(0001) face of beta-Si3N4 carrying 6.0 NH2 sites and 6.0 NH sites per nm², band of the C-C stretch of CH bonded to two C and Hf (mixed with the bend of CH bonded to two C and Hf; the 2nd highest in wavenumber of 3 such; 6 modes per cell) at the reacting site after the step N-H* + Hf(MeCp)2Me(OMe) → N-Hf(MeCp)2(OMe)* + CH4, supercell cross-section 1.5 nm² by PBEsol (remark: not checked against measurements; the product may have lower forms) → absolute IR intensity A per cell (E-field perpendicular to the surface) 6.0 km/mol
Ge(100)-(2×1)-H phase with all dimers doubly occupied as H–Ge–Ge–H, band of the Ge-Si stretch of Si bonded to three C and Ge (mixed with the motion of the slab's own bonds; one mode per cell) at the reacting site after the step Ge-H* + SiMe3(NMe2) → Ge-SiMe3* + HNMe2, supercell cross-section 1.3 nm² by PBEsol (remark: not checked against measurements; the product may have lower forms; rough, from few k-points) → absolute IR intensity A per cell (E ∥ surface, both directions summed) 10 km/mol